Computed values

Crystal  Case  Theory  Remark  Energy relative to the bulk rutile (P42/mnm) phase without strain [meV per cation]  Energy of the equally strained crystal that it was cut from relative to the bulk rutile (P42/mnm) phase without strain [meV per cation]
anatase TiO₂ (101) (bulk I41/amd, free-standing slab, 4 cation layers)  uncapped, biaxial strain: -2%  r2SCAN+rVV10  not checked against measurements; these methods wrongly put other TiO2 phases below rutile  263.8  20.9